Calculations on Rh3Ru5 (I-4m2) with r²SCAN yield a density of 12.39 g cm⁻³, an average nearest-neighbor distance ⟨dNN⟩ of 2.657 Å, a lattice parameter a of 3.794 Å, a lattice parameter c of 15.16 Å and an average Ru-site bond length (12 nearest neighbors) of 2.681 Å.